Computed values

Ru(PhEt)(chd) adsorbed on Ru(10-15) precovered with 1.2 PhEt per nm², 1.69 nm² cell, PhEt: ethylbenzene, chd: 1,3-cyclohexadiene by RPBE//rev-vdW-DF2 (remark: the same calculation in rev-vdW-DF2 missed its lab check on clean surfaces; an adsorbate's ring lies on the surface, and has nearly left its metal) => adsorption energy (negative if bound) -1.57 eV